Computed values

LiNaO4Se (space group I-4) by TASK → electron effective mass 1.06 m_0
tetragonal potassium tetrahydridoborate(100) surface, 4.6-Å-thick slab by r²SCAN → E_vac − E_VBM 6.95 eV
CaAl2Te4 (space group P4/nbm) by GGA-PBEsol → theoretical band gap 1.21 eV
BaCu2O2 (space group I41/amd), substitutional sulfur impurity at the oxygen site (S_{O}), sublattice concentration 1/12 by r²SCAN → lattice parameter a 5.786 Å, c-axis lattice parameter 10.20 Å, average distance from the impurity site to the 2 nearest atoms 2.095 Å, volume change per atom 3.703 %
CoHf6Pd2 (space group Amm2) by HSEsol → theoretical band gap 0.00 eV
L10 CoNi(110) surface, 10.3-Å-thick slab by GGA-PBEsol → magnetization M 1.22 Bohr magnetons per atom
ordered In0.2Ga0.8P0.4Sb0.6 (space group Cm), substitutional sulfur impurity at the antimony site (S_{Sb}) (next to 2 Ga and 2 In), sublattice concentration 1/9 by LDA → average DOS within approximately ±0.4 eV of the Fermi level 0.160 states/eV per atom
Fe2HfO9Sr3 (space group P-3m1) by SevenNet-0 (machine-learned potential) → C44 35.41 GPa, polycrystalline Poisson's ratio ν (Hill average) 0.334, isotropic aggregate V_P 5.189 km s⁻¹, v_t (polycrystal) 2.593 km s⁻¹, θ_D from elastic constants 371.7 K
CuNb2(100) surface (space group P4/nmm), 8.1-Å-thick slab by r2SCAN+SOC (remark: doubtful: it includes the strain energy of another functional's geometry) → surface energy γ 2.38 J m⁻²
MgPd2Sc3(110) surface (space group P4/mmm), 9.5-Å-thick slab by r2SCAN+D3(BJ)-ATM → average DOS within approximately ±0.2 eV of the Fermi level 0.869 states/eV per atom
YSc3Al2N6 (space group C2/m), neutral N vacancy (next to 3 Al, 2 Sc and 1 Y), 36-atom cell by rev-vdW-DF2 → theoretical max. energy gap near E_F 0.322 eV, theoretical highest occupied to lowest unoccupied eigenvalue gap 0.000 eV
Al3Fe2Ir(110) surface (space group P4/mmm), 8.2-Å-thick slab by HSE03 → average DOS within approximately ±0.2 eV of the Fermi level 0.200 states/eV per atom, spin polarisation of the electronic states near the Fermi level 16.49 %, maximum site-projected spin moment 3.002 μ_B
MgHgZn2Se4 (space group I-4) by r²SCAN → atomic volume 25.1 Å³/atom
HfPt7 (space group C2/m), neutral nitrogen interstitial (N_{i}), 32-atom host supercell, Pt-rich regime by PET-OMat-S (machine-learned potential) → E_f 2.37 eV
PbBiPO5 (space group P-1) by HSE → lattice parameter a 5.985 Å, lattice constant b 6.996 Å, c-axis lattice parameter 7.016 Å
C4Ta3Ti(11-20) surface (space group R-3m), 4.7-Å-thick slab by r2SCAN+SOC (remark: doubtful: it includes the strain energy of another functional's geometry) → surface energy γ 3.76 J m⁻²
W2C (space group Pbcn), P substituting for C, 25% P by r²SCAN → lattice parameter a 4.759 Å, lattice constant b 6.231 Å, c-axis lattice parameter 5.438 Å, average distance from the impurity site to the 6 nearest atoms 2.337 Å, volume change per atom 7.995 %
As2Ca2Ra(11-20) surface (space group P-3m1), 7.3-Å-thick slab by GGA-PBEsol → E_vac − E_VBM 3.56 eV
Al12Ti(001) surface (space group Im-3), 3.8-Å-thick slab by HSE → average DOS within approximately ±0.2 eV of the Fermi level 0.465 states/eV per atom
CsRhSe2 (space group R3m) by GGA-PBEsol → minimum optical phonon frequency ω_min at the Γ point (imaginary modes negative) 64.38 cm⁻¹
BaCaZn(010) surface (space group C2/m), 6.7-Å-thick slab by HSEsol → average DOS within approximately ±0.2 eV of the Fermi level 0.896 states/eV per atom
cadmium(II) selenide (CdSe) (space group Pmmn), (100) face, 10.8-Å-thick slab by GGA-PBEsol → theoretical min. direct gap 1.332 eV; vs experimental value: bulk CdSe (P63mc): band gap 1.74 eV (300 K)
CdKO2Rb(110) surface (space group I4mm), 11.3-Å-thick slab by r²SCAN → electron affinity χ 2.04 eV
ordered W0.75Mo0.25(100) surface (space group I4/mmm), 8.9-Å-thick slab by HSE → work function φ 4.87 eV